First-principles data

## a single Pt adatom on Co(0001)
RPBE results
distance to the nearest Co atom (at its lowest site): 2.43 Å
height above the clean surface's outermost atom (at its lowest site): 1.94 Å
Bader charge (at its lowest site): -0.50 e
magnitude of its Hirshfeld spin moment (at its lowest site): 0.60 μB
energy in the hcp hollow less that in the fcc hollow: -0.127 eV